## adsorbate-free β-Si3N4(0001), N atom (bonded to N of the surface) of reacted NF3 (split into N (on N) and 3 × F (on Si)), coverage 0.67 × 10¹⁴ cm⁻²
r2SCAN+rVV10 results
remark: the surface is metastable, as it has a lower form; other products may be lower
distance from N to the surface N atom it is bonded to: 1.10 Å
vertical offset Δz from the highest non-H atom of the pre-adsorption surface: 1.0 Å

## cation-codoped polar orthorhombic ZrO2 containing Y (9.38% of cation sites) and V (9.38% of cation sites), fully relaxed, one Zr26Y3V3O64 SQS, uniform switching through the tetragonal P4_2/nmc structure
DFT (PBEsol) results
remark: not checked against measurements; the polar phase is strongly distorted
activation barrier for ferroelectric switching: 20.2 meV per formula unit
energy of the switched state relative to the initial state, with the dopant sites unchanged: 9.6 meV per formula unit
Ps along c (ΔP/2): 39.5 μC cm⁻²